Calculations on Ti2Cu3 [I4/mmm] (+1% biaxial strain in the (001) plane) with HSE yield a near-Fermi-level density of states (DOS, window half-width ≈ 0.2 eV) of 0.440 states/eV per atom and a spin polarization ratio near the Fermi energy of -1.12 %. With PBEsol+SOC, we obtain for Pt2VNiGe2 [P-4m2, no. 115] a near-Fermi-level density of states (DOS, window half-width ≈ 0.2 eV) of 0.972 states/eV per atom, a maximum site-projected spin moment of 1.035 Bohr magnetons and a maximum absolute site-resolved orbital moment m_orb of 0.102 Bohr magnetons. With MVS, we obtain for LuScMn4C4 [F222] (+2.4% biaxial strain in the (001) plane) a near-Fermi-level density of states (DOS, window half-width ≈ 0.2 eV) of 0.777 states/eV per atom. With GGA-PBEsol, we obtain for In4NPSb2 [R3m] (-3% biaxial strain in the (0001) plane) a near-Fermi-level density of states (DOS, window half-width ≈ 0.2 eV) of 0.231 states/eV per atom, an elastic strain energy of 14.44 meV atom⁻¹ and a mean biaxial stress (tension positive) of -2.773 GPa. With r²SCAN, we obtain for TiRu3Al5 [Imm2, no. 44] (at a pressure of 10 GPa) a near-Fermi-level density of states (DOS, window half-width ≈ 0.2 eV) of 0.379 states/eV per atom. Calculations on A15 Nb3Pt [Pm-3n, no. 223] (-2% biaxial strain parallel to (110)) with r²SCAN yield a near-Fermi-level density of states (DOS, window half-width ≈ 0.2 eV) of 1.210 states/eV per atom, an elastic strain energy of 14.79 meV atom⁻¹ and a mean biaxial stress (tension positive) of -7.188 GPa. With optB88-vdW, we obtain for Ta4AuC2Sb [P-6m2, no. 187] a near-Fermi-level density of states (DOS, window half-width ≈ 0.2 eV) of 0.305 states/eV per atom. Calculations on LaCoGe [P4/nmm, no. 129] (-2.25% biaxial strain parallel to (001)) with rVV10 yield a near-Fermi-level density of states (DOS, window half-width ≈ 0.2 eV) of 0.618 states/eV per atom, a spin polarization ratio near the Fermi energy of 36.05 %, a maximum site-projected spin moment of 0.436 Bohr magnetons and a mean biaxial stress (tension positive) of -2.776 GPa.